Simulation summary

Q: What does r²SCAN give for RbYO₂ (R-3m)?
A: The cell volume per atom is 17 Å³ per atom.

Task: estimate the r²SCAN result for Ca₃Ga₂Ti₃O₁₂ (Ia-3d).
Answer: cell volume per atom 12 Å³ per atom

Q: What does r2SCAN+D4 give for PtHf₂N₂Br₄ (C2/m)?
A: The cell volume per atom is 24 Å³ per atom.

Q: What does r2SCAN+rVV10 give for KSrSb (Pnma)?
A: The cell volume per atom is 39 Å³ per atom.

Q: What does r²SCAN give for LuSe₂S (Cmcm)?
A: The cell volume per atom is 22 Å³ per atom.

Task: estimate the PBEsol result for YCBr (C2/m).
Answer: cell volume per atom 22 Å³ per atom

Task: estimate the r²SCAN result for K₃NbS₄ (I-43m).
Answer: cell volume per atom 29 Å³ per atom

Task: estimate the r2SCAN+rVV10 result for MgAl₃Te₄I (P3m1).
Answer: cell volume per atom 32 Å³ per atom